compound & space group & case & functional & remark & conduction-band effective mass [m₀] \\
\hline
C$_2$H$_8$N$_2$ & #14 & under 3 GPa & DFT (LDA) & - & 0.61 \\
beta-PbO & - & - & HSE06+D3 & - & 0.37 \\
C$_7$H$_5$NO$_5$ & #2 & - & r2SCAN+rVV10 & doubtful & 3.39 \\
C$_{10}$H$_6$S$_2$ & #2 & - & DFT (r2SCAN) & - & 1.68 \\